| Crystal | Theory | Remark | Reaction energy with each species adsorbed separately [eV] |
|---|---|---|---|
| Cl–Si bond cleavage in adsorbed SiCl on Cu(111), leaving Cl* and Si* | RPBE//rev-vdW-DF2 | not checked against measurements | 0.60 |
| decomposition of adsorbed cyclic CH(O)CHCHCHCH to adsorbed cyclopentadienyl and adsorbed atomic oxygen on the (10-11) surface of ruthenium | r2SCAN+rVV10//rev-vdW-DF2 | not checked against measurements | -1.35 |